| Formula | Symmetry | Functional | Result |
|---|---|---|---|
| Ag2CdSnSe4 | I-42m | r2SCAN | lowest zone-centre optic mode frequency (negative when imaginary) 26.96 cm-1 |
| MnPd$_2$PtO$_6$ | No. 65 | AM05 | calculated energy gap 0.00 eV |
| Mo2S2SeTe | Cm | HSE06+D3(BJ) | ΔE$_f$ -0.79 eV atom⁻¹ |
| Sr$_4$Al$_6$O$_{12}$Te sodalite | - | r2SCAN | lowest zone-centre optic mode frequency (negative when imaginary) 65.04 cm-1 |